DFT results

formula; space group; system; method; remark; vacuum work function [eV]
Co-Cu-Al compound CoCu2Al2; I4mm, no. 107; (110) surface plane, 6.3 Å film; r2SCAN; -; 4.8
Mg-Pt-Bi compound Mg8Pt2Bi3; Cmmm, no. 65; (110) surface plane, 15.3 Å film; PBEsol; -; 3.5
Sc3As2S; Immm; (010) surface, 5.3 Å film; HSE06; doubtful; 3.4
TaNbC2; I41/amd; (001) surface, 11.1 Å film; OFR2; -; 3.6
HfCu2; P6/mmm; (10-11) surface, 6.7 Å film; HSEsol; -; 4.0
CaRu2CP; Cmcm; (100) surface, 5.7 Å film; PBEsol; -; 4.1
lutetium scandium oxide (LuScO2); R-3m, no. 166; (11-20) surface plane, 6.9 Å film; r2SCAN; -; 2.6
titanium indium carbide (Ti4In2C); I4_1/amd, no. 141; (001) surface plane, 12.7 Å film; HSE12s; -; 4.0